| compound | symmetry | case | method | theoretical band gap [eV] |
|---|---|---|---|---|
| OS2SbY | P4/nmm, #129 | on the lattice of BiSbOS2 | HSE06+D3(BJ) | 0.24 |
| TaNbSi3C5 | P3m1 | at 6 GPa | HISS+SOC | 0.00 |